DFT results

Within r2SCAN+rVV10, Ag2HgCl6 in I41/amd is found to have a magnetization M of 0.00 μ_B/atom.

Within r2SCAN, Cl2MgOPb in C2/m is found to have a ρ_calc of 5.22 g/cm³, an energy relative to the most stable decomposition products of 139 meV atom⁻¹ and a cohesive energy of 3.88 eV/atom.

Mo3S3Se in R-3 was studied in r2SCAN, where its ρ_calc equals 5.64 g/cm³, its energy relative to the most stable decomposition products equals 35 meV atom⁻¹, its cohesive energy equals 4.79 eV/atom and its DOS at the Fermi level equals 0.62 per eV per atom.

Within PBE, lithium magnesium rhodium arsenide (Li5Mg2Rh2As3) in P3m1 is found to have a ρ_calc of 4.84 g/cm³, an energy relative to the most stable decomposition products of 132 meV atom⁻¹, a cohesive energy of 3.15 eV/atom and a DOS at the Fermi level of 0.29 per eV per atom.

potassium sodium cadmium telluride (KNaCdTe2) in P-1 was studied in PBE, where its magnetization M equals 0.00 μ_B/atom.

Within r2SCAN, ZrPdH3 in Cmcm is found to have a ρ_calc of 7.36 g/cm³, an energy relative to the most stable decomposition products of 24 meV atom⁻¹, a cohesive energy of 3.81 eV/atom and a DOS at the Fermi level of 0.26 per eV per atom.

Within r2SCAN, the Sc-In compound ScIn7 in Fm-3m is found to have an incompressibility of 52 GPa.

Within r2SCAN+U, KV4O5 in P1 is found to have a largest local moment of 2.20 μB, a saturation magnetization of 0.00 T and a magnetic energy difference ΔE = E_other − E_FM (lowest-energy other order) of -204 meV per magnetic atom.

strontium niobium vanadium oxide (SrNb2V2O11) in R-3m was studied in r2SCAN, where its volume equals 15.0 Å³ per atom.

Within r2SCAN, LaIrH6 in R-3m is found to have a volume of 9.4 Å³ per atom.

thallium cadmium selenide (Tl2CdSe4) in I-4 was studied in r2SCAN+rVV10, where its magnetization M equals 0.00 μ_B/atom.

the Ti-Nb compound Ti5Nb in P-62m was studied in r2SCAN, where its ΔH_f equals 0.07 eV/atom.